Simulation summary

When the etch step (*Ge)2(*GeH)SiH + H2O2(g) → (*Ge)2SiH(OH) + *GeH(OH) (H2O2 breaking the Si-Ge dimer bond) on Si0.5Ge0.5(100)-(2×1), with one H on each dimer atom (at a site where one Si atom starts bonded to H at 1.49, Ge at 2.38, Ge at 2.39, Ge at 2.44 Å, 1.22 nm² cell) is calculated with r2SCAN+rVV10 (remark: one random arrangement of the alloy), the bond length of the newly formed Si–O bond in the product state is 1.62 angstrom and the bond length of the newly formed Ge–O bond in the product state is 1.83 angstrom.
When the reaction O-SiMe3* + Si2Cl6 → O-Si(SiCl3)Cl2* + SiMe3Cl (inhibitor's displacement; following O-H* + SiMe3(NMe2) → O-SiMe3* + HNMe2; the grafted Si is bonded to one O of the surface; SiCl3 = trichlorosilyl) on low-cristobalite SiO2(101) with 4.9 single silanol groups per square nanometre (slab model with a 1.63 nm² lateral cell) is calculated with r2SCAN+rVV10, the d(Si-O) of the new bond, product is 1.61 angstrom.
When the etch step (*N)2Si(OH)2 + H2O(g) → (*N)Si(OH)3 + *NH (H2O breaking the Si-N back bond; once the site has reacted with 1 H2O) on a-Si3N4 with 4.3 NH2/nm² and 4.3 NH/nm² (Si site, starting coordination 2 O (1.63, 1.66 Å) + 2 N (1.75, 1.79 Å), rupture of the 1.75 Å bond, lateral cell area 1.16 nm²) is calculated with r2SCAN+rVV10 (remark: its edge-sharing tetrahedra may be unusually reactive; one patch of a glass that a learned potential made; one site of one small amorphous model; the surface is metastable, as it has a lower form), the d(Si–O) of the new bond in the product is 1.68 angstrom and the d(N–H) of the new bond in the product is 1.03 angstrom.
When the reaction O-H* + SiH2(NEt2)2 → O-SiH2(NEt2)* + HNEt2 (first ligand exchange) on Si(100)-(2×1), with one OH and one H on each dimer, and every OH on the same side of the row (1.18 nm² cell) is calculated with r2SCAN+rVV10, the d(Si-O) of the new bond, product is 1.64 angstrom.
When the reaction O-H* + O-SiMe2(NMe2)* → (O)2SiMe2* + HNMe2 (later ligand exchange; following O-H* + SiMe2(NMe2)2 → O-SiMe2(NMe2)* + HNMe2; the grafted Si is bonded to one O of the surface) on hydroxylated α-Al2O3(0001) surface (15.3 bridging OH nm⁻²) (slab model with a 1.37 nm² lateral cell) is calculated with r2SCAN+rVV10, the d(Si-O) of the new bond, product is 1.66 angstrom.
We ran r2SCAN+rVV10 on the reaction O-H* + SiMe2(nBu)(NMe2) → O-SiMe2(nBu)* + HNMe2 (SiMe2(nBu)(NMe2) = butyl(dimethylamino)dimethylsilane) on OH-terminated amorphous HfO2 (6.7 OH nm⁻²) (1.19 nm² of surface per supercell) (remark: one patch of a glass that a learned potential made) and found that its d(Si–O) of the new bond in the product is 1.67 angstrom.
We ran r2SCAN+rVV10 on the reaction O-H* + O-SiH(NMe2)2* → (O)2SiH(NMe2)* + HNMe2 (later ligand exchange; following O-H* + SiH(NMe2)3 → O-SiH(NMe2)2* + HNMe2; the grafted Si is bonded to one O of the surface) on amorphous InGaZnO4 with a surface OH concentration of 6.9 per nm² (slab model with a 1.16 nm² lateral cell) (remark: may be largely strain; one patch of a glass that a learned potential made) and found that its d(Si-O) of the new bond, product is 1.62 angstrom.
When the reaction O-H* + SiMe3(NMe2) → O-SiMe3* + HNMe2 (first ligand exchange) on TiN(111), with a full layer of O in the places of the next N, and H on one O in three (slab model with a 0.93 nm² lateral cell) is calculated with r2SCAN+rVV10, the d(Si-O) of the new bond, product is 1.70 angstrom.